First-principles data

r2SCAN+rVV10 gives monoclinic AlBr7Zr (#7) a valence-band separation Ev1 − Ev2 of 0.00 eV.